Computed values

SiO2(101) (α-cristobalite, 4.9 single silanols/nm²), band of the bend of OH bonded to Sn (mixed with the Si-O stretch of OH bonded to Si; motion of the slab's own bonds; the higher in wavenumber of 2 such; one mode per cell) at the reacting site before the step Sn-O-H* + HfCl4 → Sn-O-HfCl3* + HCl (earlier: SnCl4 binds at O-H and loses Cl as HCl, then H2O replaces the grafted group's Cl with OH, releasing HCl (three times)), 1.6 nm² surface cell | PBEsol (remark: not checked against measurements) | IIR per cell (E ⊥ surface) 13 km/mol
2×1-reconstructed (100) face of silicon with each row consisting of identically oriented NH2–Si–Si–H dimers, band of the antisymmetric Hf-N stretch of N bonded to two C and Hf (mixed with the rock of CH3 bonded to C; rock of CH3 bonded to N; one mode per cell) at the reacting site after the step N-H* + Hf(NEtMe)4 → N-Hf(NEtMe)3* + HNEtMe, 1.2 nm² surface cell | PBEsol (remark: not checked against measurements; the product may have lower forms) | IIR per cell (E ⊥ surface) 4.6 km/mol
hydroxylated m-HfO2(-111) with 2.3 terminal and 2.3 bridging OH groups per nm², band of the bend of OH bonded to two Hf (the highest in wavenumber of 3 such; one mode per cell) at the reacting site before the step O-H* + O-HfCl3* → (O)2HfCl2* + HCl (earlier: HfCl4 binds at O-H and loses Cl as HCl), 1.3 nm² surface cell | rev-vdW-DF2 (remark: not checked against measurements) | IIR per cell (E ⊥ surface) 0.7 km/mol
pristine Ru(0001), band of the skeletal bend at C bonded to O and Ru (mixed with the skeletal bend at Ru bonded to C and 9 Ru; 2 modes per cell) at the reacting site after the step CoCp(CO)2 → Co(C5H5)(CO)* + CO*, 1.0 nm² surface cell | PBEsol (remark: not checked against measurements; the product may have lower forms) | IIR per cell (E ⊥ surface) 0.0 km/mol
β-Si3N4(0001) with 6.0 NH2/nm² and 6.0 NH/nm², band of the wag of NH2 bonded to Hf (mixed with the torsion of NH2 bonded to Hf; one mode per cell) at the reacting site after the step N-HfCl2(NH2)* + NH3 → N-HfCl(NH2)2* + HCl (earlier: HfCl4 binds at N-H and loses Cl as HCl, then NH3 replaces the grafted group's Cl with NH2, releasing HCl), 1.5 nm² surface cell | PBEsol (remark: not checked against measurements; the product may have lower forms; less sure, as it couples to atoms that were held) | IIR per cell (E ⊥ surface) 28 km/mol